DFT results

r2SCAN+rVV10 run on AgTeS2O8 in C2/m finished: average volume per atom = 13.8 Å³/atom